| compound | system | theory | remark | result |
|---|---|---|---|---|
| hydroxylated hexagonal La2O3(0001), with 10.0 OH per nm² | surface O atom (bonded to 2 La, and to Ta of the adsorbate; 0.2 Å below the adsorbate-free surface's top heavy atom) beside the adsorbed product of the step O-Ta(NtBu)(NEt2)2* + H2O → O-Ta(NtBu)(NEt2)(OH)* + HNEt2 (earlier: Ta(NtBu)(NEt2)3 binds at O-H and loses NEt2 as HNEt2), coverage 0.83 per nm² | HSE06 ΔSCF on r²SCAN+rVV10 geometries | its lab check passed, but had no case like this; one of several forms of this termination; the surface is metastable, as it has a lower form; the substrate's O line converged slowly; the product may have lower forms; a little less sure, as it converged slowly | O 1s binding energy shift relative to the substrate peak 0.96 eV |
| SiO2/Si(001) (biaxial strain: 1.5%, compressive) | O atom (bonded to 2 Si at 1.62 to 1.66 Å with an angle of 130°; 3.3 Å from the defect's centre; 0.8 Å into the amorphous SiO2 from the interface) at a Si dangling bond (backed by three Si) (charge 0; spin moment 1 μB; 0.9 Å into the Si from the interface) in a stack | r²SCAN ΔSCF on HSE06 geometries | atoms' shifts narrowly missed their lab check; one small model of the interface; the mean of any spin-split line | O 1s XPS peak shift toward higher binding energy from the average position inside the amorphous SiO2 before the defect is introduced -1.16 eV |